* gas-phase insertion reaction of SiCl2 with B(CH3)3 giving CH3B(CH3)SiCl2CH3: r2SCAN-D4 on a saddle from the learned potential OrbMol-v2 (remark: not checked against measurements; DFT didn't confirm this saddle) saddle-point electronic energy on the singlet PES relative to the reactant asymptote -30.7 kJ/mol
* formation of Cu(CH3N(CH3)CH2CH(CH2)O)(dmap) and H2 from Cu(dmap)2 and atomic hydrogen by gas-phase abstraction, dmap: 1-dimethylamino-2-propoxide: r2SCAN-D4 on a saddle from the learned potential OrbMol-v2 (remark: not checked against measurements; DFT didn't confirm this saddle) saddle-point electronic energy on the singlet PES relative to the reactant asymptote 129.8 kJ/mol
* gas-phase reaction Ru(C2H5)Cp(CO)2 + SiF(OH)(OSiH3)2 → Ru(OSiF(OSiH3)2)Cp(CO)2 + C2H6, second reactant: a molecular model of a silanol beside a fluoride; surface modeled: silica: PBE0-D3(BJ) on a saddle from the learned potential OrbMol-v2 (remark: not checked against measurements; DFT didn't confirm this saddle) saddle-point electronic energy relative to the reactant asymptote on the singlet PES (step 2 of 2) 115.9 kJ/mol
* gas-phase formation of Rh(C2H5)F5 and Al(C2H5)2F from RhF6 and Al(C2H5)3 via ligand exchange: ωB97M-V on a saddle from the learned potential OrbMol-v2 (remark: not checked against measurements; DFT didn't confirm this saddle) transition-state electronic energy relative to the separated reactants (quartet path) -259.0 kJ/mol
* the gas-phase reaction HfCpCl3 + Si(OH)3(Si(OH)3) → Hf(Si(OH)3)Cl3 + Si(OH)3(cyclo[CHCHCHCHCH]), second reactant: a molecular model of an oxygen vacancy, which is an Si-Si bond; surface modeled: silica: ωB97M-V on a saddle from the learned potential OrbMol-v2 (remark: not checked against measurements; DFT didn't confirm this saddle) saddle-point electronic energy relative to the reactant asymptote on the singlet PES (step 1 of 2) 149.0 kJ/mol, saddle-point electronic energy relative to the reactant asymptote on the singlet PES (step 2 of 2) 129.0 kJ/mol
* the gas-phase ligand exchange MoH2Cl3 + SiH4 → MoH3Cl2 + SiH3Cl: PBE0-D3(BJ) on a saddle from the learned potential OrbMol-v2 (remark: not checked against measurements; DFT didn't confirm this saddle) electronic energy of the doublet transition state relative to the separated reactants 44.3 kJ/mol
* gas-phase protolysis Ru(Me-amd)2(CO)2 + HCl → Ru(Me-amd)Cl(CO)2 + HMe-amd, HMe-amd: N,N'-dimethylacetamidine, Me-amd: N,N'-dimethylacetamidinate: r2SCAN-D4 on a saddle from the learned potential OrbMol-v2 (remark: not checked against measurements; DFT didn't confirm this saddle) saddle-point electronic energy relative to the reactant asymptote on the singlet PES (step 1 of 2) -5.5 kJ/mol
* gas-phase conversion of W(CH3O)2Cl3 to W(CH3O)3Cl2 via protonolysis by CH3OH with release of HCl: ωB97M-V on a saddle from the learned potential OrbMol-v2 (remark: not checked against measurements; DFT didn't confirm this saddle; strong spin-orbit coupling is left out) electronic energy of the doublet transition state relative to the separated reactants -11.8 kJ/mol